First-principles data

RbMn2Cr3S8 in Cm
functional: PBEsol+DMFT
max. long-lived d moment (PM state): 3.680 μB
maximum instantaneous local moment of a d shell: 3.861 μB

La5YIn6 in Immm
functional: MS-PBEl
electronic DOS in a window of about ±0.4 eV centered on the Fermi energy: 0.678 states/eV per atom